SrBi2O6 (strontium bismuth oxide) [P-31m] was studied in an optimally tuned hybrid (PBE-based), where its tuned share of exact exchange at short range equals 19.9 % and its spread of the Wannier function that it's tuned on equals 0.96 Å².
La10Mg4Sn5O30 (lanthanum magnesium tin oxide) [P-1] was studied in r2SCAN, where its shear modulus equals 60 GPa and its Young's modulus equals 153 GPa.
La23RuO24(O2)12 [Pm] was studied in r2SCAN, where its volume equals 15.4 Å³/atom.
Sr4GeO6 [R-3c] was studied in r2SCAN, where its bulk modulus equals 103 GPa.